Computed values

According to DFT (PBEsol), Rb (Im-3m) (+2.4% biaxial strain in the (111) plane) has a resistivity times mean free path, ρλ (in the basal plane) of 25.37 10⁻¹⁶ Ω m², a resistivity times mean free path, ρλ (along c) of 25.50 10⁻¹⁶ Ω m², an energy relative to the unstrained cell of 1.663 meV/atom and a mean in-plane stress, positive in tension of 0.131 GPa.

At the r2SCAN meta-GGA level, intermetallic Al$_{2}$TaRu$_{3}$ (P4/mmm) shows a resistivity times mean free path, ρλ (in the basal plane) of 14.86 10⁻¹⁶ Ω m², a resistivity times mean free path, ρλ (along c) of 13.11 10⁻¹⁶ Ω m², a Poisson's ratio (Hill average) of 0.271, a longitudinal speed of sound in a polycrystal of 6.227 km/s, a transverse speed of sound in a polycrystal of 3.490 km/s and an elastic Debye temperature of 477.9 K.

At the r2SCAN meta-GGA level, YSi2 (P6/mmm) (on the lattice of YGa2) shows a resistivity times mean free path, ρλ (in the basal plane) of 6.891 10⁻¹⁶ Ω m² and a resistivity times mean free path, ρλ (along c) of 14.84 10⁻¹⁶ Ω m².

According to r2SCAN meta-GGA, CaF2-type NiSi$_{2}$ (-0.75% [001] uniaxial strain) has a resistivity times mean free path, ρλ (in the basal plane) of 13.58 10⁻¹⁶ Ω m², a resistivity times mean free path, ρλ (along c) of 14.90 10⁻¹⁶ Ω m², an energy relative to the unstrained cell of 0.250 meV/atom and a uniaxial stress, positive in tension of -0.779 GPa.

According to optB88-vdW, Ti (P6/mmm) has a resistivity times mean free path, ρλ (in the basal plane) of 13.21 10⁻¹⁶ Ω m² and a resistivity times mean free path, ρλ (along c) of 14.62 10⁻¹⁶ Ω m².

According to r2SCAN meta-GGA, intermetallic AlIrAgCu (P3m1) (keeping the RuIrAgCu lattice) has a resistivity times mean free path, ρλ (in the basal plane) of 9.269 10⁻¹⁶ Ω m² and a resistivity times mean free path, ρλ (along c) of 10.65 10⁻¹⁶ Ω m².

At the r2SCAN meta-GGA level, alpha-LaC$_{2}$ (at p = 12 GPa) shows a resistivity times mean free path, ρλ (in the basal plane) of 13.84 10⁻¹⁶ Ω m² and a resistivity times mean free path, ρλ (along c) of 9.012 10⁻¹⁶ Ω m².

According to r2SCAN meta-GGA, intermetallic TaMo$_{2}$ (I4/mmm) has a resistivity times mean free path, ρλ (in the basal plane) of 8.752 10⁻¹⁶ Ω m² and a resistivity times mean free path, ρλ (along c) of 10.67 10⁻¹⁶ Ω m².

According to WC, Ag (Fm-3m) (-3% biaxial strain in the (001) plane) has a resistivity times mean free path, ρλ (in the basal plane) of 8.409 10⁻¹⁶ Ω m², a resistivity times mean free path, ρλ (along c) of 8.305 10⁻¹⁶ Ω m² and a mean in-plane stress, positive in tension of -3.286 GPa.

At the r2SCAN meta-GGA level, Ti$_{2}$CN (P-6m2) shows a resistivity times mean free path, ρλ (in the basal plane) of 21.57 10⁻¹⁶ Ω m² and a resistivity times mean free path, ρλ (along c) of 7.515 10⁻¹⁶ Ω m².

According to DFT (PBEsol), gamma′-TaCo$_{3}$ (+1% [001] uniaxial strain) has a resistivity times mean free path, ρλ (in the basal plane) of 9.495 10⁻¹⁶ Ω m², a resistivity times mean free path, ρλ (along c) of 9.364 10⁻¹⁶ Ω m², an energy relative to the unstrained cell of 1.015 meV/atom and a uniaxial stress, positive in tension of 2.785 GPa.

At the PBE+D3 level, InTe-II ((111) plane strained biaxially by -3%) shows a resistivity times mean free path, ρλ (in the basal plane) of 12.19 10⁻¹⁶ Ω m², a resistivity times mean free path, ρλ (along c) of 10.87 10⁻¹⁶ Ω m² and a mean in-plane stress, positive in tension of -2.060 GPa.

At the r2SCAN meta-GGA level, fcc Cu ((001) plane strained biaxially by +1.6%) shows a resistivity times mean free path, ρλ (in the basal plane) of 6.595 10⁻¹⁶ Ω m², a resistivity times mean free path, ρλ (along c) of 6.690 10⁻¹⁶ Ω m² and a mean in-plane stress, positive in tension of 1.654 GPa.

At the DFT (PBEsol) level, intermetallic AuIn$_{2}$ (Fm-3m) (-1% [001] uniaxial strain) shows a resistivity times mean free path, ρλ (in the basal plane) of 11.13 10⁻¹⁶ Ω m², a resistivity times mean free path, ρλ (along c) of 11.06 10⁻¹⁶ Ω m², an energy relative to the unstrained cell of 0.058 meV/atom and a uniaxial stress, positive in tension of -0.297 GPa.

According to r2SCAN meta-GGA, breithauptite (NiSb) (P6$_{3}$/mmc) (at p = 20 GPa) has a resistivity times mean free path, ρλ (in the basal plane) of 9.688 10⁻¹⁶ Ω m² and a resistivity times mean free path, ρλ (along c) of 10.45 10⁻¹⁶ Ω m².

At the r2SCAN meta-GGA level, D022 TiAl$_{3}$ shows a resistivity times mean free path, ρλ (in the basal plane) of 13.90 10⁻¹⁶ Ω m² and a resistivity times mean free path, ρλ (along c) of 15.06 10⁻¹⁶ Ω m².

According to r2SCAN meta-GGA, CaCuO$_{2}$ (calcium copper oxide) (P4/mmm) (at p = 5 GPa) has a resistivity times mean free path, ρλ (in the basal plane) of 12.06 10⁻¹⁶ Ω m² and a resistivity times mean free path, ρλ (along c) of 796.2 10⁻¹⁶ Ω m².

At the optB86b-vdW level, HfMoN$_{2}$ (hafnium molybdenum nitride) (P-6m2) shows a resistivity times mean free path, ρλ (in the basal plane) of 24.12 10⁻¹⁶ Ω m² and a resistivity times mean free path, ρλ (along c) of 93.24 10⁻¹⁶ Ω m².

According to DFT (PBEsol), intermetallic LiPd (P-6m2) has a resistivity times mean free path, ρλ (in the basal plane) of 7.649 10⁻¹⁶ Ω m² and a resistivity times mean free path, ρλ (along c) of 32.22 10⁻¹⁶ Ω m².

At the DFT-LDA level, L1₁-ordered PtCu shows a resistivity times mean free path, ρλ (in the basal plane) of 6.469 10⁻¹⁶ Ω m² and a resistivity times mean free path, ρλ (along c) of 14.59 10⁻¹⁶ Ω m².

According to r2SCAN meta-GGA, γ-VH$_{2}$ (Fm-3m) ((001) plane strained biaxially by -1%) has a resistivity times mean free path, ρλ (in the basal plane) of 7.276 10⁻¹⁶ Ω m², a resistivity times mean free path, ρλ (along c) of 6.623 10⁻¹⁶ Ω m², an energy relative to the unstrained cell of 1.328 meV/atom and a mean in-plane stress, positive in tension of -3.504 GPa.

According to r2SCAN meta-GGA, RhAgCu2 (P4/mmm) (on the lattice of NiAgCu2) has a resistivity times mean free path, ρλ (in the basal plane) of 7.419 10⁻¹⁶ Ω m² and a resistivity times mean free path, ρλ (along c) of 9.102 10⁻¹⁶ Ω m².

At the r2SCAN meta-GGA level, AuCu3-type YPt$_{3}$ ((001) plane strained biaxially by +1%) shows a resistivity times mean free path, ρλ (in the basal plane) of 11.07 10⁻¹⁶ Ω m², a resistivity times mean free path, ρλ (along c) of 11.05 10⁻¹⁶ Ω m², an energy relative to the unstrained cell of 2.564 meV/atom and a mean in-plane stress, positive in tension of 2.368 GPa.

According to DFT (PBE), intermetallic AuGa$_{2}$ (Fm-3m) ((001) plane strained biaxially by +3%) has a resistivity times mean free path, ρλ (in the basal plane) of 9.422 10⁻¹⁶ Ω m² and a resistivity times mean free path, ρλ (along c) of 12.09 10⁻¹⁶ Ω m².

According to DFT (PBEsol), intermetallic MoIr (P-3m1) has a resistivity times mean free path, ρλ (in the basal plane) of 5.939 10⁻¹⁶ Ω m² and a resistivity times mean free path, ρλ (along c) of 10.76 10⁻¹⁶ Ω m².

According to DFT (PBEsol), NiAs-type ScTe (P63/mmc) (+2.4% uniaxial strain along [0001], other dimensions held) has a resistivity times mean free path, ρλ (in the basal plane) of 20.50 10⁻¹⁶ Ω m², a resistivity times mean free path, ρλ (along c) of 12.50 10⁻¹⁶ Ω m², an energy relative to the unstrained cell of 4.985 meV/atom and a uniaxial stress, positive in tension of 2.593 GPa.

According to DFT (PBEsol), intermetallic Sn$_{2}$Cu (P-3m1) has a resistivity times mean free path, ρλ (in the basal plane) of 7.053 10⁻¹⁶ Ω m² and a resistivity times mean free path, ρλ (along c) of 10.25 10⁻¹⁶ Ω m².

At the r2SCAN meta-GGA level, ε-TiH2 (I4/mmm) shows a resistivity times mean free path, ρλ (in the basal plane) of 16.82 10⁻¹⁶ Ω m² and a resistivity times mean free path, ρλ (along c) of 14.79 10⁻¹⁶ Ω m².

At the vdW-DF-cx level, B2 MgAu ([001] axis strained by -2.4%, remaining dimensions unchanged) shows a resistivity times mean free path, ρλ (in the basal plane) of 8.600 10⁻¹⁶ Ω m², a resistivity times mean free path, ρλ (along c) of 8.652 10⁻¹⁶ Ω m², an energy relative to the unstrained cell of 2.396 meV/atom and a uniaxial stress, positive in tension of -2.362 GPa.

According to DFT (PBE), intermetallic PtZn (P4/mmm) (keeping the NiZn lattice) has a resistivity times mean free path, ρλ (in the basal plane) of 11.95 10⁻¹⁶ Ω m² and a resistivity times mean free path, ρλ (along c) of 6.844 10⁻¹⁶ Ω m².

According to DFT (PBEsol), intermetallic Pd$_{2}$AuAgSn (P3m1) has a resistivity times mean free path, ρλ (in the basal plane) of 9.951 10⁻¹⁶ Ω m², a resistivity times mean free path, ρλ (along c) of 11.94 10⁻¹⁶ Ω m², a Poisson's ratio (Hill average) of 0.413, a longitudinal speed of sound in a polycrystal of 3.715 km/s, a transverse speed of sound in a polycrystal of 1.429 km/s and an elastic Debye temperature of 182.8 K.

At the r2SCAN meta-GGA level, intermetallic HfTaCu$_{2}$ (P-6m2) (keeping the TiTaCu$_{2}$ lattice) shows a resistivity times mean free path, ρλ (in the basal plane) of 11.89 10⁻¹⁶ Ω m² and a resistivity times mean free path, ρλ (along c) of 11.75 10⁻¹⁶ Ω m².